Computed values

Compound & Symmetry & Functional & Remark & Highest-frequency Γ mode without LO–TO splitting [cm-1] \\
\hline
Nb3W2Mo2 & R-3m & PET-OMAD-S (machine-learned potential) & without LO-TO splitting & 237 \\